First-principles data

Crystal	Symmetry	Functional	Remark	E_f [eV per atom]
Cu2SnGaP4	I-4	MACE-MPA-0 (machine-learned potential)	-	-0.04
Cd1 Ge1 Li2 S3 Se1	Cm	r2SCAN	-	-0.98
Mo1 Si1 Zr1	Pnma	PBEsol	-	-0.78
Ga2 Ir3 Zr2	R-3m	PBEsol	-	-0.67
Ga1 Sc3 Se4 Te2	C2	HSE06	doubtful: it includes the strain energy of another functional's geometry	-1.36
MoSiN2	P3m1	PET-MAD-S 1.6 (machine-learned potential)	-	-0.79
Ba2 F1 H1 I2	P-4m2	optB88-vdW	-	-2.57
Ba4RhAsBr2	P2/m	WC	-	-1.46